crystal & symmetry & case & experimental value & theory & result \\
\hline
ferroelectric NaNO2 & - & -0.8% uniaxial strain along [010] & unstrained NaNO2 (Imm2): optical gap 3.14 eV (293 K) & GW (G0W0@PBE) & computed smallest direct gap 6.807 eV \\
Au3Cu3Bi2 & Amm2 & - & - & DFT (r2SCAN) & density of states within about 0.2 eV of the Fermi level 0.351 states/eV per atom \\